First-principles data

Compound; Case; Functional; Remark; Result
Cl-Si(100) surface (2×1, 1 Cl on each dimer atom); etch step (*Si)2(*SiCl)SiCl + ClF(g) → (*Si)2SiClF + *SiCl2 (ClF breaking the Si-Si dimer bond), 1.18 nm² slab model; HSE06-D3(BJ)//r2SCAN+rVV10; its k-points omit Γ, so the gap may be too wide; "calculated initial thin-slab band gap including surface states 1.95 eV; position of the slab's highest filled level prior to reaction, with the vacuum level set to zero -6.55 eV; LUMO level of the slab before the etch step (E_vac = 0) -4.60 eV; calculated energy gap E_g of the thin slab with its surface states at the transition state 1.86 eV"
(101)-oriented alpha-cristobalite SiO2 with a surface concentration of 4.9 NH2/nm2; reaction N-H* + WF6 → N-WF5* + HF (first ligand exchange), lateral cell size 1.63 nm²; HSE06-D3(BJ)//r2SCAN+rVV10; the surface is metastable, as it has a lower form; "calculated band gap of the thin slab before the reaction step (surface states included) 6.05 eV; ε_HOMO of the starting slab relative to the vacuum level -6.70 eV; vacuum-aligned lowest empty level of the slab before the surface reaction -0.64 eV; calculated electronic gap of the thin slab model with its surface states following the reaction and release of any volatile product 2.93 eV; post-reaction HOMO level of the slab relative to E_vac (any gaseous by-product removed) -7.15 eV; slab LUMO energy relative to vacuum after the reaction step (any gaseous product removed) -4.22 eV"
β-Si3N4(0001) with F and NH coverages of 6.0 and 6.0 nm⁻²; "etch step (*N)SiF3 + H(g) → *N• + SiHF3(g) (H• breaking the last Si-N back bond, from the Si side; once the site has reacted with 2 HF), 1.50 nm² slab model"; HSE06-D3(BJ)//r2SCAN+rVV10; one edge is a state of the slab's back; "calculated initial thin-slab band gap including surface states 4.99 eV; position of the slab's highest filled level prior to reaction, with the vacuum level set to zero -7.04 eV; LUMO level of the slab before the etch step (E_vac = 0) -2.06 eV; calculated energy gap E_g of the thin slab with its surface states at the transition state 1.71 eV; calculated E_LUMO − E_HOMO of the reacted thin slab (surface states counted, any gas product removed) 2.08 eV; E_HOMO of the reacted slab (E_vac = 0, any gas product removed) -6.84 eV"